DFT results

With PBEsol ΔSCF on r²SCAN+rVV10 geometries, we obtain for a surface Si atom (bonded to 4 Ni and Si, and to C of the adsorbate; 0.1 Å above the adsorbate-free surface's top heavy atom) beside intact adsorbed CF3 on clean NiSi(010) (Pnma setting, b the shortest axis) (surface coverage 0.89 nm⁻²) (remark: its lab check passed, but had no case like this; the thin slab distorts; the surface is metastable, as it has a lower form; at best metastable, as a reacted form is lower) a Si 2p3/2 core-level binding energy relative to EF (calibrated against one experimental peak) of 99.52 eV and a XPS chemical shift of Si 2p3/2 from the substrate component of -0.24 eV.